formula & space group & system & method & remark & result \\
\hline
zincblende silicon carbide & - & $\mathrm{Si_{i}}$ center, 3C polytype, charge +3, spin 1/2, about C3v symmetry, nucleus: C with 4 Si at 1.82 to 1.90 Å, 3.65 Å from the atom with the most spin, mean of 3 alike & r2SCAN on HSE06 geometries & the cell is far too small for this state; in a test radical the isotropic part was over 25% off the all-electron value & isotropic HFCC for ¹³C 29.7 MHz; ¹³C anisotropic hyperfine parameter b (A∥ = a + 2b) 0.06 MHz \\
cluster of 2 Fe atoms on α-cristobalite SiO$_2$(101) terminated by 2.4 OSi(CH3)3 and 2.4 OH groups per square nanometer & - & no chemical reaction with the support & rev-vdW-DF2 & the same calculation in r2SCAN+rVV10 missed its lab check; may include a change of the surface itself; an atom lies within the surface; rests on an intact structure that is metastable against reacting with the surface; the flat form isn't level & heaped or upright form energy, taken relative to the flat-lying form 0.04 eV \\
a-HfO$_2$ surface, F surface density 6.7 nm⁻² & - & ligand transfer F* + Al(C2H5)3 → C2H5* + AlF(C2H5)2, which hands C2H5 to a top Hf atom (originally bonded to 5 F and 1 O), simulation cell with a 1.19 nm² cross-section parallel to the surface & ωB97M-V//r2SCAN+rVV10 & not checked against measurements; one patch of a glass that a learned potential made; the surface is metastable, as it has a lower form & lowest bound-state energy found, referenced to the separated reactants -1.97 eV; ΔE from the most strongly bound state found to the isolated products 2.10 eV \\
hydroxylated bixbyite Y2O3(111), with 3.1 bridging OH per nm² & - & etch step *Y + *OH + HCl(g) + H2O(g) → *Y-Cl + H2O(g) + H2O(g) (HCl turning OH into H2O, with H2O as the proton's relay), simulation cell with a 1.94 nm² cross-section parallel to the surface & r2SCAN+rVV10 & - & r(Y-Cl) at the TS, bond formed 3.30 Å; O-H distance at the transition state (a bond that the reaction forms, shorter of two) 1.30 Å; O-H distance at the transition state (a bond that the reaction forms, longer of two) 1.38 Å; Cl-H separation at the saddle point (bond broken in the reaction) 1.43 Å; O-H separation at the saddle point (bond broken in the reaction) 1.14 Å; O–Y separation at the saddle point (shortest of 3 bonds broken in the reaction) 2.40 Å \\
rutile tin dioxide & - & $\mathrm{Ca_{Sn}}$ center, energetically preferred configuration in each charge state & HSE06 & the supercell may bias an open shell's anisotropy; not checked against measurements & change in defect formation energy at -1.5% volumetric strain under hydrostatic deformation, charge state 0 248 meV; change in defect formation energy at +1.5% volumetric strain under hydrostatic deformation, charge state 0 -248 meV; strain-induced shift in formation energy under -2% in-plane biaxial strain on (001), charge state q = 0 410 meV; strain-induced shift in formation energy under +2% in-plane biaxial strain on (001), charge state q = 0 -396 meV; ΔE^f (q = 0, σ ∥ [100], ε = -1%) 38 meV; ΔE^f (q = 0, σ ∥ [100], ε = +1%) -45 meV \\
TiSi2 & P6222 & C40 structure, in tension along [10-10], other stresses relaxed & r2SCAN & - & transverse strain ε_[$\bar{1}$2$\bar{1}$0] under an applied tensile strain of 1% -0.1 %; transverse strain ε_[$\bar{1}$2$\bar{1}$0] under an applied tensile strain of 2.5% -0.3 %; transverse strain ε_[$\bar{1}$2$\bar{1}$0] under an applied tensile strain of 5% -0.6 %; transverse strain ε_[$\bar{1}$2$\bar{1}$0] under an applied tensile strain of 7.5% -1.0 %; transverse strain ε_[$\bar{1}$2$\bar{1}$0] under an applied tensile strain of 10% -1.3 %; transverse strain ε_[$\bar{1}$2$\bar{1}$0] under an applied tensile strain of 12.5% -1.6 % \\
CHOH(ads) on Rh(111) precovered with cyclopentadienyl (Cp) groups at 1.3 per nm² & - & 1.57 nm² of surface per periodic cell & rev-vdW-DF2 & - & Bader charge on the adsorbate (net) -0.14 e; work function change upon adsorption, ΔΦ 0.05 eV; highest harmonic vibrational frequency of the adsorbate 3275 cm-1 \\
amorphous InGaZnO4 with 6.9 OH per nm² & - & Ga atom (in C2H5Ga; bonded to C, and to 3 O of the surface) of the adsorbed product of the step O-H* + O-GaEt2* → (O)2GaEt* + C2H6 (earlier: GaEt3 binds at O-H and loses Et as C2H6), coverage 0.86 per nm² & HSE06 ΔSCF on r2SCAN+rVV10 geometries & its lab check passed, but had no case like this; one small patch, and a learned potential made the glass; the surface is metastable, as it has a lower form; its calibration, in a metal, may not carry over; the product may have lower forms & E$_B$(Ga 2p3/2) (adsorbate-free surface E$_{vac}$ = 0, calibrated to one experimental line) 1122.19 eV \\
amorphous In$_2$O$_3$ (a-In$_2$O$_3$) & - & In atom (bonded to 5 O at 2.03 to 2.31 Å), defect-free, melt-quenched sample 6 & r2SCAN & such values missed their lab check, which had only other elements; a learned potential made the glass; the sign means little, as η is near 1 & ¹¹⁵In quadrupolar coupling constant C_Q -162 MHz; η$_Q$ 0.99 \\
the reaction Si3H8* → SiH3SiH2* + SiH3* on Si-terminated NiSi2(111) precovered with 15.6 Si per nm² & - & 1.15 nm² cell & harmonic transition-state theory on rev-vdW-DF2 & this method missed its lab check on clean surfaces' barriers & log10(k$_f$/s⁻¹) at 200 °C 1.2; log10(k$_f$/s⁻¹) at 300 °C 3.1; log10(k$_f$/s⁻¹) at 400 °C 4.4; log10 of the reactive sticking coefficient at 300 °C -9.7 \\
amorphous In-Ga-Zn oxide (In:Ga:Zn = 3:1:1) & - & Zn atom (neighbours O at 1.93, 1.94 and 2.01 Å; H at 1.68 Å; nearest metal Zn at 3.03 Å; 1.68 Å from the defect) at an O vacancy holding one H (charge +1; as H on metal; the missing O was bonded to 2 In and 2 Zn; nearest metals Zn at 1.9 Å, Zn at 1.9 Å, In at 2.1 Å, In at 2.5 Å and Zn at 3.7 Å) & HSE06 ΔSCF on r2SCAN geometries & not checked against measurements; a learned potential made the glass; without the cell's charged background, about 0.2 eV higher per unit of positive charge & zinc 2p core-level binding energy minus its mean value in the film without defects 0.17 eV \\
dissociation of adsorbed N$_2$H$_4$ into adsorbed NH$_2$NH and H on the Ir(211) surface precovered with 1.6 MeCp ligands per nm² & - & 1.82 nm² of surface per periodic cell & RPBE//rev-vdW-DF2 & not checked against measurements & Δ$_r$E for separately adsorbed species -0.65 eV \\
reaction MoCl$_5$* → MoCl$_4$* + Cl* on Si-terminated Mo$_3$Si(110) precovered with 5.9 CH$_3$ per nm² & - & 1.35 nm² of surface per periodic cell & harmonic transition-state theory on RPBE//rev-vdW-DF2 & the layer rearranges into a higher form than its reference, and a lower one may exist; may be too fast, as any rise to the separated fragments isn't counted & log10(reaction probability per collision from the gas) at 300 °C, site blocking by the layer ignored -19.1 \\
GeTe (germanium telluride) & R3m & polar rhombohedral structure, in biaxial tension in (0001), equal strains in the plane, free along its normal & r2SCAN & past the first instability in r2SCAN & length of the most stretched Ge–Te bond at 4% biaxial strain 2.876 Å; length of the most stretched Ge–Te bond at 6% biaxial strain 2.907 Å; length of the most stretched Ge–Te bond at 8% biaxial strain 2.937 Å; length of the most stretched Ge–Te bond at 10% biaxial strain 2.966 Å; length of the most stretched Ge–Te bond at 12% biaxial strain 2.996 Å; length of the most stretched Ge–Te bond at 14% biaxial strain 3.036 Å \\
Si$_{0.5}$Ge$_{0.5}$(100)(2×1) with one H at each end of every dimer, after taking up 3.3 × 10¹⁴ HF/cm² & - & recoil ejection of SiHF from the surface, COM kick to SiHF along the outward normal, 2 Si-Ge bonds to slab, group's Si at depth 3.13 Å from topmost atom, A$_{cell}$ = 1.22 nm², T = 0 K & r2SCAN & Bader's method divides the host's own bonds unreliably & pre-kick Bader charge of the kicked Si 1.67 e; average QTAIM charge of the Ge atoms directly bonded to it before the impulse -0.23 e \\
one Ag adatom at the A step of Au(111), the step with a square microfacet & - & - & transition-state theory on PBEsol with r2SCAN+rVV10's prefactor & the same calculation in r2SCAN+rVV10 missed its lab check on barriers & step-down hop rate per path at 25 °C 2.6e+06 s⁻¹; step-down hop rate per path at 100 °C 3.8e+07 s⁻¹; step-down hop rate per path at 250 °C 7.9e+08 s⁻¹; step-down hop rate per path at 400 °C 4.2e+09 s⁻¹ \\
amorphous In-Ga-Zn-O (In:Ga:Zn = 5:1:6) & - & Zn atom (bonded to 4 O; 2.72 Å from the defect) at interstitial H (charge -1; as H on metal; nearest metals Zn at 1.6 Å, In at 2.6 Å, Zn at 2.7 Å, Ga at 3.1 Å and Zn at 3.1 Å) & LAK on r2SCAN geometries & such values missed their lab check; a learned potential made the glass; usually not the lowest form at this charge; includes a lasting rearrangement of the glass & ⁶⁷Zn quadrupolar coupling constant C_Q 23.1 MHz \\
hydroxylated (001) face of anatase-phase TiO$_2$ bearing 4.7 terminal OH groups per square nanometer & - & surface Ti atom (bonded to 5 O, and to N of the adsorbate; 1.6 Å below the adsorbate-free surface's top heavy atom) beside intact adsorbed trisilylamine, coverage = 0.78/nm2 & r2SCAN ΔSCF on r2SCAN+rVV10 geometries & its lab check passed, but had no case like this; the real surface's full reconstruction is left out; less sure for a transition metal in a compound & XPS chemical shift of Ti 2p3/2 from the substrate component -0.10 eV; initial-state contribution to the Ti 2p3/2 core-level shift relative to the substrate peak -0.14 eV; relaxation contribution to the Ti 2p3/2 chemical shift with respect to the substrate peak 0.04 eV \\
reactant complex of the gas-phase reaction Si(CH3)2(N(CH3)2)2 + Si(NH2)(OSiH3)3 → Si(CH3)2(NH2)(N(CH3)2) + Si(OSiH3)3(N(CH3)2) & - & singlet; second reactant: a molecular model of an amino group on oxide; surface modeled: silicon oxynitride & PBE0-D3(BJ)//ωB97X-D3(BJ) & not checked against measurements & H(298 K) − ΣH(free reactants, 298 K) -32.9 kJ/mol \\
amorphous In-Zn oxide (In:Zn = 1:5) & - & Zn atom (with a share of the trapped electrons; neighbours O at 1.97, 1.98 and 2.09 Å; nearest metal Zn at 2.59 Å; 1.48 Å from the defect) at an O vacancy with one H 2.3 Å away (charge -1; as H on metal; the missing O was bonded to 1 In and 4 Zn; the metals nearest to the vacant site are Zn at 1.5 Å, Zn at 1.7 Å, Zn at 2.0 Å, Zn at 2.4 Å and In at 2.4 Å) & HSE06 on r2SCAN geometries & such values missed their lab check; a learned potential made the glass; it may ionize in a larger cell; metals trap two of the electrons, and in HSE06 such forms are almost never as stable as charge +1 & ⁶⁷Zn quadrupolar coupling constant C_Q 15.0 MHz; η$_Q$ 0.23 \\
amorphous Ga$_2$O$_3$ (a-Ga$_2$O$_3$) & - & O atom (neighbours Ga at 1.78 Å (which has 3 O), Ga at 1.92 Å (5 O), Ga at 1.94 Å (5 O); 3.02 Å from the defect) at an O vacancy with one H 2.1 Å away (charge 0; as H on metal; the missing O was bonded to 3 Ga; the metals nearest to the vacant site are Ga at 1.1 Å, Ga at 1.8 Å, Ga at 3.0 Å, Ga at 3.5 Å and Ga at 3.7 Å) & LAK on r2SCAN geometries & a learned potential made the glass; this form is never the stable one in HSE06 & integrated s spin density within the atom's PAW sphere 0.006 electrons; p-electron spin moment of the atom within its PAW sphere 0.074 electrons \\
O-deficient orthorhombic Pca2_1 ZrO$_2$ with uncompensated vacancies on 3.12% of the O sites & - & biaxially strained (0%) (111) film, Zr$_{32}$O$_{62}$ cell, single-domain reversal with the polar and non-polar spacer layers swapping roles & r2SCAN & not checked against measurements & activation barrier for ferroelectric switching 42.4 meV per formula unit; energy difference between the reversed and initial states at fixed dopant positions 14.1 meV per formula unit; P$_{sp}$ (half the switching charge along c) 52.9 μC/cm² \\
monoclinic zirconia & - & $\mathrm{F_{i}}$–$\mathrm{Ti_{Zr}}$ pair, charge -1, atom: F with 3 Zr at 2.22 to 2.34 Å and 6 O at 2.29 to 2.63 Å, part of the defect & PBEsol ΔSCF on r2SCAN geometries & such values missed their lab check, which had only other elements & F 1s core-level binding energy shift relative to substitutional F on the O site in charge state +1 -1.71 eV \\
bare (0001)-oriented Ru & - & band of the rock of CH3 bonded to three Ru (2 modes per cell) at the reacting site after the step NMe2* → NMe* + CH3* (earlier: NMe2 is adsorbed alone), cell covering 1.0 square nanometres & PBEsol & such values missed their lab check in r2SCAN+rVV10; the product may have lower forms & intensity-weighted mean harmonic frequency 437 cm-1 \\
N_O point defect close to the interface of amorphous Al$_2$O$_3$ on amorphous InGaZn$_4$O$_7$ & - & interface 1, depth 2.2 Å into a-InGaZn$_4$O$_7$, 4 zinc neighbors & HISS & one site in one model; a metastable level in HSE06; includes a wider rearrangement of the stack; not converged with the cell's size; the same calculation in HSE06 missed its lab check & (+4/+3) charge transition level above the a-InGaZn$_4$O$_7$ VBM 2.40 eV; (+3/+2) charge transition level above the a-InGaZn$_4$O$_7$ VBM 1.49 eV \\
CH3 adsorbed on Si-terminated MnP-type RhSi(011) (axes b < a < c) precovered with 4.4 CH2CHCH2 per nm² & - & 1.58 nm² cell & rev-vdW-DF2 & the layer rearranges into a higher form than its reference, and a lower one may exist & Bader charge on the adsorbate (net) -0.65 e; work function change upon adsorption, ΔΦ 0.04 eV; highest harmonic vibrational frequency of the adsorbate 3022 cm-1 \\
(10$\bar{1}$0) surface of AlN with one OH group bound to each outermost aluminum atom and one hydrogen atom to each outermost nitrogen atom & - & surface O atom (bonded to H and Al, and to Ti of the adsorbate; donating an H bond to O; level with the adsorbate-free surface's top heavy atom; one of 2 alike) beside intact adsorbed TiCl4, coverage = 1.08/nm2 & r2SCAN on r2SCAN+rVV10 geometries & the surface is metastable, as it has a lower form & initial-state Bader charge of O (no core hole) -1.47 e; final-state Bader charge of O, including the core-hole charge -0.90 e \\
GaAlAs$_2$ in the P-4m2 structure with 3.12% substitution of As by Si (6.8×10²⁰ cm⁻³) & - & chemically ordered alloy, periodic neutral impurities, r2SCAN lattice of the undoped host, spin-orbit coupling neglected & HSE06 on r2SCAN geometries & this method missed its lab check & computed hole-induced band gap change in the pristine host (jellium model, equal carrier density) -0.014 eV; optical band gap widening (undoped host, same hole concentration, jellium background) 0.247 eV; optical effective mass for the same hole doping modelled by a uniform neutralising background instead of dopants 0.468 m_0; bare plasma energy of the undoped host with the same number of holes in jellium 1.42 eV \\
non-crystalline MgSiO$_3$ & - & reaction Si-O + HCl → Si-Cl + H-O of one molecule with one Si-O bond, bare site, typical 1.6 Å Si–O bond with attacked Si (4 O) and leaving O (1 Si, 2 Mg, angles to the bond 103°, 137°) & r2SCAN+rVV10 & a learned potential made the glass & net Bader charge of the silicon atom under attack 3.22 e; Bader charge of the leaving oxygen -1.62 e \\
O on N's site beside O on N's site in free-standing monolayer h-BN & - & - & r2SCAN+rVV10 & depends on the cell's size; not checked against measurements & association energy (neutral defects, energy cost of separating the pair) 1.95 eV \\
Hf$_{0.5}$Zr$_{0.5}$O$_2$ in the orthorhombic Pbcn structure with 6.25% Ba and 12.5% Ta substitution on the cation sublattice & - & zero stress, one Hf$_{13}$Zr$_{13}$Ta$_4$Ba$_2$O$_{64}$ special quasirandom structure (SQS) & r2SCAN+rVV10 & - & Q$_{Bader}$(Ta), mean 3.04 e; Q$_{Bader}$(Hf), mean 2.73 e; Q$_{Bader}$(Zr), mean 2.69 e; Q$_{Bader}$(Ba), mean 1.57 e; Q$_{Bader}$(O), mean -1.34 e \\
product-complex minimum on the gas-phase potential energy surface for Si(OCH$_3$)$_3$(CH$_2$CH$_2$CH$_3$) + SiCl(OSiH$_3$)$_3$ → SiCl(OCH$_3$)$_2$(CH$_2$CH$_2$CH$_3$) + Si(OCH$_3$)(OSiH$_3$)$_3$ & - & singlet; second reactant: a molecular model of a chloride; surface modeled: silica & ωB97X-D3(BJ) & - & r(Si–O) for the bond made in the reaction 1.63 Å; Mayer bond index of the Si-O bond that the reaction creates 1.19 \\